Calculated properties

Formula; Case; Functional; Remark; Result
the aqueous cleavage of the Si-N bond of SiH2(NH2)-NHSiH3 (a cluster model of hydrogen-rich nitride or polysilazane) by water (helped by H3PO4); 3 further explicit waters, etchant at 1 mol/L, associative path; ωB97M-V/SMD//B3LYP-D4; "this method missed its lab check; no saddle was found, so a constrained structure stands in for it"; Gibbs energy of the sixth activated complex (Si-N cleavage) minus the summed Gibbs energies of the isolated reactants at 25 °C -6.7 kJ mol⁻¹
the aqueous cleavage of the Si-N bond of Si(OH)-NH at a corner of the cage Si4(NH)6, whose other corners bear H (a cluster model of silicon nitride) by water (helped by H3PO4); 3 further explicit waters, etchant at 1 mol/L, associative path; LC-ωPBE-D3(BJ)/SMD//B3LYP-D4; "this method missed its lab check; in ωB97M-V/SMD it lies below a neighboring minimum, so is no barrier from that side"; Gibbs energy of the sixth activated complex (Si-N cleavage) minus the summed Gibbs energies of the isolated reactants at 25 °C -21.0 kJ mol⁻¹
aqueous Si-N bond scission in Si(NH2)3-NHSi(NH2)3 (a cluster representing silicon nitride) by HF in the presence of H3O⁺; 3 further explicit waters, etchant at 1 mol/L, its parts already together, associative path; ωB97M-V/SMD//B3LYP-D4; "this method missed its lab check; in ωB97M-V/SMD it lies below a neighboring minimum, so is no barrier from that side"; Gibbs energy of the sixth transition state relative to the separated reactants (H transfer, 25 °C) -127.2 kJ/mol
water attack facilitated by H3PO4(aq) on the SiN_x model cluster Si(NH2)2(OH)-NHSiH3 with rupture of the Si–N bond; 3 further explicit waters, etchant at 1 mol/L, associative path; ωB97M-V/SMD//B3LYP-D4; "this method missed its lab check; in ωB97M-V/SMD it lies below a neighboring minimum, so is no barrier from that side"; "Gibbs energy of the sixth transition state relative to the separated reactants (H transfer, 25 °C) -15.3 kJ/mol; Gibbs energy of the seventh transition state relative to the separated reactants (H transfer, 25 °C) -18.2 kJ/mol"
Si–N bond cleavage by aqueous NH2O⁻ in the silicon nitride cluster model SiF3-N(SiH3)2; 3 further explicit waters, etchant at 1 mol/L, associative path; PBE0-D3(BJ)/SMD//B3LYP-D4; "this method missed its lab check; in ωB97M-V/SMD it lies below a neighboring minimum, so is no barrier from that side"; Gibbs energy of the sixth activated complex (Si-N cleavage) minus the summed Gibbs energies of the isolated reactants at 25 °C -52.5 kJ mol⁻¹